Formula, Symmetry, Theory, Remark, E_f [eV/atom], lab value
CuS2Ti, "P-3m1, No. 164", RPBE, -, -0.81, -
CdO3Zr, "R-3, No. 148", LAK, doubtful: it includes the strain energy of another functional's geometry, -2.83, -
HfV3N4, P4/mmm, SevenNet-0 (machine-learned potential), -, -1.16, -
WAlN2, P3m1, r²SCAN, -, -0.73, -
B2NP, "Amm2, No. 38", PBE+D3, -, -0.46, -
CoMoSi4, "P4/mmm, No. 123", GGA-PBEsol, -, -0.42, -
Si4TaW, "P4/mmm, No. 123", rev-vdW-DF2, -, -0.35, -
CuKTe, "P4/nmm, No. 129", r²SCAN+D3(BJ), -, -0.63, -
Ag2Mo, "Immm, No. 71", WC, doubtful: it includes the strain energy of another functional's geometry, 0.59, -
Ru3Ta2Ti, "P-3m1, No. 164", MACE-MPA-0 (machine-learned potential), -, -0.47, -
rocksalt HfN, "Fm-3m, No. 225", vdW-DF, -, -1.89, "formation enthalpy -88.2 kcal/mol, or -1.91 eV/atom (B1, 298 K)"
RbK3Cl4, Pm-3m, GGA-PBE, -, -2.13, -